Simulation summary

Compound	Space group	Case	Theory	Net p spin on the atom (in its PAW sphere) [electrons]
monoclinic ZrO2	P21/c	C on O's site next to Ca on Zr's site, charge -1, spin 1/2, on the O site with 3 Zr at a mean 2.09 Å, about C1 symmetry, nucleus: O with 4 Zr at 2.12 to 2.27 Å, 2.7 Å from the atom with the most spin	hybrid DFT (HSE06)	0.008
m-HfO2	-	defect pair of a C substitutional on O and a Ca substitutional on Hf, charge 0, spin 1, on the O site with 3 Hf at a mean 2.08 Å, about C1 symmetry, nucleus: O with 3 Hf at 2.13 to 2.19 Å and 1 Ca at 2.36 Å, 2.79 Å from the atom with the most spin	hybrid DFT (HSE06)	0.019